AuAg4 [I4/m] was studied in SevenNet-l3i5 (machine-learned potential), where its E_form equals 0.0 eV atom⁻¹. C2H6Br5SeTa [Cmc2_1, No. 36] was studied in HSE06+D3(BJ) (remark: doubtful: it includes the strain energy of another functional's geometry), where its E_form equals -0.6 eV atom⁻¹. Mg5 S4 Te2 Zn1 [P3m1, No. 156] was studied in r²SCAN, where its E_form equals -1.3 eV atom⁻¹. the Cr-Ru compound Cr2Ru [Fd-3m, No. 227] was studied in GGA-PBEsol, where its E_form equals 0.0 eV atom⁻¹. ordered AgBa0.5Sr0.25Ca0.25Bi [C2/m, No. 12] was studied in r2SCAN+SOC (remark: doubtful: it includes the strain energy of another functional's geometry), where its E_form equals -0.7 eV atom⁻¹. TlTaF6 (thallium tantalum fluoride) [R-3m, No. 166] was studied in GGA-PBEsol, where its E_form equals -2.9 eV atom⁻¹. ordered NaIn0.5Ga0.5Se2 [I-4, No. 82] was studied in OFR2, where its E_form equals -0.9 eV atom⁻¹. Within GGA-PBEsol, Pb2SnTi3O9 (lead tin titanium oxide) [P4/mmm, No. 123] is found to have an E_form of -2.4 eV atom⁻¹. Ge1 O6 Te1 Y1 [P312, No. 149] was studied in MACE-MPA-0 (machine-learned potential), where its E_form equals -2.1 eV atom⁻¹. Within WC, the Hf-Ta-Fe compound Hf3TaFe4 [P4/mmm, No. 123] is found to have an E_form of -0.3 eV atom⁻¹. Within GGA-PBEsol, LiAlO2 (lithium aluminum oxide) [I-42d, No. 122] is found to have an E_form of -2.7 eV atom⁻¹. In experiments on LiAlO2 (phase not stated), the formation enthalpy is -1190 kJ/mol (298 K). Within GGA-PBEsol, Cs2LuInI6 (cesium lutetium indium iodide) [P4/mmm, No. 123] is found to have an E_form of -1.3 eV atom⁻¹.